DFT results

- ClI2Pr3S3 in P-3: DFT (PBE) calculated density 3.82 g/cc, E_compound − E_competing phases 22 meV per atom
- Al4Si3TiZr2 in Amm2: DFT (PBE) volume 17 Å³/atom
- Cs4NiPtSb4 in C2/m: r2SCAN meta-GGA magnetic moment 0.0 μB/atom
- Eu2LaN4U in Fmm2: r2SCAN meta-GGA magnetic moment 1.9 μB/atom
- CsRuSe2 in C2/m: r2SCAN meta-GGA formation energy per atom -0.7 eV per atom
- CdCs2Hg2Te4 in Ibam: r2SCAN+rVV10 formation energy per atom -0.7 eV per atom
- KNaCdTe2 in P-4m2: HSEsol calculated smallest direct gap 2.12 eV, calculated density 3.68 g/cc
- BiCsFeI7 in R3m: DFT (PBE) volume 50 Å³/atom
- nickel germanide (NiGe) in P63/mmc: r2SCAN meta-GGA compression modulus 155 GPa
- CrF2 in P42/mmc: r2SCAN+U maximum local moment m_max 2.90 μB, magnetization 0.00 T, FM stabilisation energy against the most favourable competing order -134 meV per magnetic atom; vs experiment: CrF2 (distorted rutile, P21/c): ordered moment = 4 μB (for Cr)
- AgReO4 in I41/a, gap: HSE06, wavelength: 1550, thickness: 500: r2SCAN with spin-orbit coupling, by independent particles and with the shift to HSE06's gap, at 1550 nm refractive index n at 1550 nm with SOC (below the direct band gap) 2.18, birefringence at 1550 nm (if below the direct band gap, with SOC) 0.035
- BBe2LiO4 in Pmn21: DFT (PBE) magnetic moment 0.0 μB/atom